First-principles data

When tetragonal CaRuAsF (P4/nmm) is calculated with DFT (r2SCAN), the mean density of states in a window of roughly ±0.2 eV centred on E_F is 0.227 states/eV per atom. When orthorhombic gadolinium monosilicide (GdSi) (Pnma) is calculated with PBEsol+SOC, the mean density of states in a window of roughly ±0.2 eV centred on E_F is 0.719 states/eV per atom, the maximum atom-resolved spin moment is 6.837 μB and the max. abs. orbital moment on a single atom is 0.023 μB. We ran hybrid DFT (HSE06) on the (110) surface of In5Sn6 (C2/m) (10.8 Å film) and found that its mean density of states in a window of roughly ±0.2 eV centred on E_F is 0.364 states/eV per atom. When the (001) face of cubic SrPtIn (P213) (14.0 Å thick) is calculated with vdW-DF3-opt1, the mean density of states in a window of roughly ±0.2 eV centred on E_F is 0.503 states/eV per atom. We ran AM05 on the (100) face of orthorhombic ZrAuAl2 (Cmcm) (10.2 Å thick) and found that its mean density of states in a window of roughly ±0.2 eV centred on E_F is 0.659 states/eV per atom. When a free-standing 2D crystal of rhombohedral Ta2CSb2 (R-3m) (3L) is calculated with r2SCAN+rVV10, the mean density of states in a window of roughly ±0.2 eV centred on E_F is 0.404 states/eV per atom. When rhombohedral InAlTe3 (R3m) is calculated with DFT (LDA), the mean density of states in a window of roughly ±0.2 eV centred on E_F is 0.338 states/eV per atom. When Au3In (Pmmn) is calculated with r2SCAN+SOC, the mean density of states in a window of roughly ±0.2 eV centred on E_F is 0.299 states/eV per atom.